First-principles data

compound	case	functional	remark	apparent activation energy relative to the separated reactants [eV]
α-cristobalite SiO2(101) with 4.9 Si-H per nm²	reaction Si-H* + aniline → Si-NHPh* + H2, 1.63 nm² cell	ωB97M-V//r²SCAN+rVV10 with a CCSD(T) cluster correction	r2SCAN+rVV10 missed its lab check on barriers	1.56